First-principles data

## dimerized Si(100) (2×1) with one Si-H bond on every dimer atom vs. a-SiO₂ with [OH] = 4.1 nm⁻², initial uptake of tricarbonyl(trimethylenemethane)ruthenium after the inhibitor trimethoxy(propyl)silane (100 Pa; a full layer wherever it stays), precursor partial pressure 10 Pa
transition-state theory on HSE06-D3(BJ)//r2SCAN+rVV10 (no better than guessing on published processes) results
remark: r2SCAN+rVV10 missed its lab check on sticking probabilities; first steps on ideal surfaces, not a film's selectivity; one patch of a glass that a learned potential made; the reference surface relaxed to a lower form; the slab has a lower form; this approach missed its lab check on selectivity; uptake on H-terminated Si is rough
log10 uptake rate ratio (H-terminated Si/SiO₂) at 150 °C: -9.4